First-principles data

compound & space group & functional & magnetization M [μB/atom] \\
\hline
B2CaCo2 & Fddd, No. 70 & PBE & 0.00 \\